Na$_2$CdSnCl$_6$ (space group R3, #146) was studied in WC, where its ΔH$_f$ equals -1.58 eV atom⁻¹.

Within GGA-PBEsol, SrCaSnO$_4$ (space group Cmcm, #63) is found to have a ΔH$_f$ of -2.47 eV atom⁻¹.

Within PBEsol+D3(BJ), SrCuBi (space group P4/nmm, #129) is found to have a ΔH$_f$ of -0.52 eV atom⁻¹.

Within GGA-PBEsol, SnMg$_2$F$_6$ (space group P-62m, #189) is found to have a ΔH$_f$ of -2.98 eV atom⁻¹.

Within r2SCAN+D3(BJ), Ba$_2$SrCl$_6$ (space group P-62m, #189) is found to have a ΔH$_f$ of -2.98 eV atom⁻¹.

Ni$_{11}$Si$_5$ (space group Pm-3m, #221) was studied in r2SCAN meta-GGA, where its ΔH$_f$ equals -0.37 eV atom⁻¹.

Within r2SCAN meta-GGA, Cd$_4$Hg$_3$S$_2$Se$_5$ (space group R3m, #160) is found to have a ΔH$_f$ of -0.39 eV atom⁻¹.

tungsten dinitride (space group R-3m, #166) was studied in r2SCAN+SOC, where its ΔH$_f$ equals 0.27 eV atom⁻¹.

indium monoarsenide (space group Cmcm, #63) was studied in DFT-LDA (remark: doubtful: it includes the strain energy of another functional's geometry), where its ΔH$_f$ equals -0.05 eV atom⁻¹. In experiments on InAs (F-43m), the formation enthalpy is -58.6 kJ/mol (298 K).

V$_4$CoNi$_3$Si$_4$ (space group Pmm2, #25) was studied in HSE06 hybrid DFT, where its ΔH$_f$ equals -0.18 eV atom⁻¹.

Within TPSS, MoIr$_2$ (space group P6/mmm, #191) (remark: doubtful: it includes the strain energy of another functional's geometry) is found to have a ΔH$_f$ of -0.07 eV atom⁻¹.

Within GGA-PBEsol, CuCo$_7$ (space group P-6m2, #187) is found to have a ΔH$_f$ of 0.05 eV atom⁻¹.

AgIn4 (space group R-3m) was studied in MACE-MPA-0 (machine-learned potential), where its ΔH$_f$ equals 0.02 eV atom⁻¹.

GaInPAs (space group Pmm2) was studied in WC, where its ΔH$_f$ equals -0.25 eV atom⁻¹.

Within WC, LiCaLuF6 (space group P3) is found to have a ΔH$_f$ of -3.92 eV atom⁻¹.

Within RPA@PBEsol, NbMo$_2$C$_2$ (space group R-3m, #166) (remark: doubtful: it includes the strain energy of another functional's geometry) is found to have a ΔH$_f$ of -0.31 eV atom⁻¹.

CaMg$_2$P$_2$ (space group I4/mmm, #139) was studied in MACE-MPA-0 (machine-learned potential), where its ΔH$_f$ equals -0.74 eV atom⁻¹.

FeCo$_3$ (space group P6$_3$/mmc, #194) was studied in r2SCAN meta-GGA, where its ΔH$_f$ equals 0.03 eV atom⁻¹.

Within r2SCAN meta-GGA, TaV$_3$Co$_4$Ge$_4$ (space group Cc, #9) is found to have a ΔH$_f$ of -0.27 eV atom⁻¹.

Mg$_4$Ga$_2$N (space group I4$_1$/amd, #141) was studied in r2SCAN meta-GGA, where its ΔH$_f$ equals -0.46 eV atom⁻¹.

Within r2SCAN+D3(BJ), Re$_3$S$_5$Se (space group P3m1, #156) (remark: doubtful) is found to have a ΔH$_f$ of -0.35 eV atom⁻¹.

Rb$_2$GeSb$_2$ (space group Ibam, #72) was studied in HSE06 hybrid DFT, where its ΔH$_f$ equals -0.36 eV atom⁻¹.

Within RPA@r2SCAN, SrAg2Al3 (space group P6/mmm) is found to have a ΔH$_f$ of -0.27 eV atom⁻¹.

Cs$_3$SO$_4$Cl (space group P-43m, #215) was studied in r2SCAN+rVV10, where its ΔH$_f$ equals -2.03 eV atom⁻¹.